Computed values

HSE06 on r2SCAN+rVV10 geometries predicts that GaN:Sr,Ge (4.17 and 4.17 cat%, respectively), layered hexagonal structure with the layers fixed flat (fully relaxed, single Ga44Sr2Ge2N48 SQS) (remark: not checked against measurements) has a VBM relative to wurtzite, aligned at the anions of 0.29 eV and a conduction band minimum relative to that of the wurtzite phase, anion-aligned of -0.12 eV.

HSE06 on r2SCAN+rVV10 geometries gives cubic (B1) AlN with 8.33% cation-site Ti and 8.33% anion-site C substitution (fully relaxed, single Al44Ti4C4N44 SQS) (remark: not checked against measurements) a VBM relative to wurtzite, aligned at the anions of 0.66 eV and a conduction band minimum relative to that of the wurtzite phase, anion-aligned of -0.91 eV.

HSE06 on r2SCAN+rVV10 geometries predicts that zinc blende ZnO with Li on 16.7% of the cation sites and Sc on 16.7% of the cation sites (stress-free, one quasi-random Zn32Li8Sc8O48 cell) (remark: not checked against measurements) has a VBM relative to wurtzite, aligned at the anions of -0.26 eV and a conduction band minimum relative to that of the wurtzite phase, anion-aligned of -0.06 eV.

HSE06 on r2SCAN+rVV10 geometries predicts that layered hexagonal Zn0.67Mg0.33O doped with 4.17 cat% Sr, held flat (fully relaxed, single Zn30Mg16Sr2O48 SQS) (remark: not checked against measurements) has a VBM relative to wurtzite, aligned at the anions of 0.30 eV and a conduction band minimum relative to that of the wurtzite phase, anion-aligned of 0.10 eV.

HSE06 on r2SCAN+rVV10 geometries gives Na-B codoped zincblende ZnO with 4.17% and 4.17% of the cations replaced, respectively (fully relaxed, single Zn44Na2B2O48 SQS) (remark: not checked against measurements) a VBM relative to wurtzite, aligned at the anions of 0.30 eV and a conduction band minimum relative to that of the wurtzite phase, anion-aligned of -0.09 eV.

HSE06 on r2SCAN+rVV10 geometries gives rock salt Al0.75Sc0.25N with Ca on 4.17% of the cation sites and Si on 4.17% of the cation sites (stress-free, one quasi-random Al32Sc12Si2Ca2N48 cell) (remark: not checked against measurements) a VBM relative to wurtzite, aligned at the anions of 1.04 eV and a conduction band minimum relative to that of the wurtzite phase, anion-aligned of -0.59 eV.

HSE06 on r2SCAN+rVV10 geometries gives rock-salt AlN co-doped with 8.33 at.% Ga and 8.33 at.% Y (cation basis) (fully relaxed, single Al40Ga4Y4N48 SQS) (remark: not checked against measurements) a VBM relative to wurtzite, aligned at the anions of 0.60 eV and a conduction band minimum relative to that of the wurtzite phase, anion-aligned of 0.15 eV.

HSE06 on r2SCAN+rVV10 geometries predicts that AlN:Sr,Zr (12.5 and 12.5 cat%, respectively), layered hexagonal structure with the layers fixed flat (fully relaxed, single Al36Sr6Zr6N48 SQS) (remark: not checked against measurements) has a VBM relative to wurtzite, aligned at the anions of -0.38 eV and a conduction band minimum relative to that of the wurtzite phase, anion-aligned of 0.25 eV.

HSE06 on r2SCAN+rVV10 geometries gives rock-salt AlN co-doped with 12.5 at.% In and 12.5 at.% Y (cation basis) (fully relaxed, single Al36In6Y6N48 SQS) (remark: not checked against measurements) a VBM relative to wurtzite, aligned at the anions of 0.61 eV and a conduction band minimum relative to that of the wurtzite phase, anion-aligned of 0.65 eV.

HSE06 on r2SCAN+rVV10 geometries predicts that zinc blende ZnO with Li on 25% of the cation sites and In on 25% of the cation sites (stress-free, one quasi-random Zn24Li12In12O48 cell) (remark: not checked against measurements) has a VBM relative to wurtzite, aligned at the anions of 0.18 eV and a conduction band minimum relative to that of the wurtzite phase, anion-aligned of -0.16 eV.

HSE06 on r2SCAN+rVV10 geometries predicts that rock-salt Al0.67Sc0.33N co-doped with 4.17 at.% Zn and 4.17 at.% Hf (cation basis) (fully relaxed, single Al28Sc16Hf2Zn2N48 SQS) (remark: not checked against measurements) has a VBM relative to wurtzite, aligned at the anions of 0.77 eV and a conduction band minimum relative to that of the wurtzite phase, anion-aligned of -0.83 eV.

HSE06 on r2SCAN+rVV10 geometries gives zinc blende AlN with B on 12.5% of the cation sites and La on 12.5% of the cation sites (stress-free, one quasi-random Al36B6La6N48 cell) (remark: not checked against measurements) a VBM relative to wurtzite, aligned at the anions of 0.09 eV and a conduction band minimum relative to that of the wurtzite phase, anion-aligned of -0.09 eV.